Formula & Space group & Theory & Result & experiment \\
\hline
ordered Mg$_{0.25}$Cd$_{0.75}$S & No. 63 & r2SCAN+rVV10 & density 3.99 g/cm³; energy above competing phases 57 meV/atom; cohesive energy 3.21 eV/atom & - \\
orthorhombic RuTe$_2$ & - & r2SCAN+rVV10 & density 8.63 g/cm³; energy above competing phases -413 meV/atom; cohesive energy 4.31 eV/atom & RuTe2 (pyrite, Pa-3): density = 9.066 g/cm³ \\
Li7Zn8N8 & F-43m & DFT (r2SCAN) & density 5.04 g/cm³; energy above competing phases 36 meV/atom; cohesive energy 2.98 eV/atom; states at Fermi level 0.20 per eV per atom & - \\
Br1 Cl5 Sr3 & No. 12 & r2SCAN+rVV10 & density 2.84 g/cm³; energy above competing phases 92 meV/atom; cohesive energy 4.29 eV/atom & - \\
C2 Ca1 N2 S2 & No. 15 & r2SCAN+rVV10 & density 2.20 g/cm³; energy above competing phases 188 meV/atom; cohesive energy 5.30 eV/atom & - \\
Ca1 F2 & No. 62 & DFT (r2SCAN) & density 3.52 g/cm³; energy above competing phases 35 meV/atom; cohesive energy 5.49 eV/atom & Ca1 F2 (Fm-3m): density = 3.179 g/cm³ (298 K, given as specific gravity), cohesive energy = 1548 kJ/mol, or 5.348 eV per atom (298 K, enthalpy of atomization at 25 C) \\
B1 Ba2 Ge1 N1 Si1 & No. 44 & r2SCAN+rVV10 & density 4.51 g/cm³; energy above competing phases 32 meV/atom; cohesive energy 4.94 eV/atom; states at Fermi level 0.18 per eV per atom & - \\
CrTi17O36 & Cm & r2SCAN+U & density 3.88 g/cm³; energy above competing phases 12 meV/atom & - \\
Ga1 In3 S5 Se1 & No. 156 & DFT (r2SCAN) & density 4.59 g/cm³; energy above competing phases 41 meV/atom; cohesive energy 3.46 eV/atom & - \\
Cl6 Na3 Sc1 & No. 148 & r2SCAN+rVV10 & density 2.24 g/cm³; energy above competing phases 15 meV/atom; cohesive energy 3.83 eV/atom & - \\
N17 V16 & No. 187 & DFT (r2SCAN) & density 6.24 g/cm³; cohesive energy 5.99 eV/atom; states at Fermi level 0.236 per eV per atom & - \\
Hf1 O3 Tl2 & No. 63 & DFT (PBEsol) & density 9.66 g/cm³; energy above competing phases 145 meV/atom & - \\
Ba1 Ge1 Hf1 O6 Sr1 & No. 216 & DFT (r2SCAN) & density 7.47 g/cm³; energy above competing phases 40 meV/atom; cohesive energy 6.16 eV/atom & - \\
Co$_4$(HPO$_2$Cl)(H$_2$PO$_2$)$_3$Cl$_4$·4H$_2$O & No. 1 & r2SCAN+U+rVV10 & density 2.54 g/cm³; energy above competing phases 36 meV/atom & - \\
Bi8 Cs1 W44 Zr8 & No. 123 & DFT (PBEsol) & density 14.30 g/cm³; energy above competing phases 76 meV/atom; states at Fermi level 0.38 per eV per atom & - \\
AgMg31Ti7NbN32 & P1 & r2SCANh & density 3.36 g/cm³ & - \\
Li4MgN2 & R-3m & DFT (r2SCAN) & density 1.77 g/cm³; cohesive energy 2.95 eV/atom & - \\
6H-GaAs & - & DFT (r2SCAN) & density 5.28 g/cm³; energy above competing phases -450 meV/atom; cohesive energy 3.31 eV/atom & GaAs (F-43m): cohesive energy = 146 kcal/mol; GaAs (zincblende, F-43m): density = 5.316 g/cm³ (300 K) \\
In12 Mg2 P1 Sn10 Te23 & No. 44 & r2SCAN+rVV10 & density 6.48 g/cm³; energy above competing phases 57 meV/atom; cohesive energy 3.10 eV/atom; states at Fermi level 0.34 per eV per atom & - \\
B1 Ga1 Ta3 & No. 63 & DFT (r2SCAN) & density 13.98 g/cm³; energy above competing phases 227 meV/atom; cohesive energy 6.91 eV/atom; states at Fermi level 0.75 per eV per atom & - \\
Al1 O3 Ti1 & No. 2 & DFT (r2SCAN) & density 4.28 g/cm³; energy above competing phases 46 meV/atom; cohesive energy 6.55 eV/atom & - \\
Bi1 Cs5 O4 & No. 12 & r2SCAN+rVV10 & density 5.26 g/cm³; energy above competing phases 63 meV/atom; cohesive energy 3.14 eV/atom & - \\
C1 O2 Sc3 & No. 70 & DFT (r2SCAN) & density 4.28 g/cm³; energy above competing phases -15 meV/atom; cohesive energy 6.79 eV/atom; states at Fermi level 0.23 per eV per atom & - \\
Cr4GaB4 & Immm & DFT (r2SCAN) & density 6.39 g/cm³; energy above competing phases 23 meV/atom; cohesive energy 4.97 eV/atom; states at Fermi level 0.48 per eV per atom & - \\